{"formula": "Pt₃Cu₂", "sg": "#166", "xc": "LDA", "density of states N(E) averaged over approximately E_F ± 0.2 eV [states/eV per atom]": 0.838}
{"formula": "Ba₂C₂Cl", "sg": "#15", "xc": "PBEsol", "density of states N(E) averaged over approximately E_F ± 0.2 eV [states/eV per atom]": 0.359}